DFT results

SOGGA gives the (110) surface of TiTaMo2 (Cmcm) (10.3 Å film) a work function of 4.1 eV.
HSE06 gives the (11-20) face of Sc4C2F (R-3m, #166) (d_slab = 4.9 Å) a work function of 3.0 eV.
PBEsol predicts that the (010) face of Ba4SrAu (P21/m, #11) (d_slab = 16.7 Å) has a work function of 2.4 eV.
r²SCAN predicts that the (001) surface of ZnSe (Pmmn) (8.0 Å film) has a work function of 5.2 eV. In the lab, ZnSe (F-43m) shows a work function of 4.84 eV.
r²SCAN predicts that the (110) face of MgSc2In (Pmmm, #47) (d_slab = 7.7 Å) has a work function of 4.0 eV.
PBEsol gives the (100) surface of Co8Pt3 (C2/m) (11.7 Å film) a work function of 4.8 eV.
MS-B86bl predicts that a (001)-oriented film of Nb2VC2 (thickness t ≈ 11 Å (ordered-cell indices), Ta substitution at the outermost V sites) has a work function of 2.9 eV.
r²SCAN predicts that the (100) surface of PtZn3 (Pmmn) (8.7 Å film) has a work function of 4.8 eV.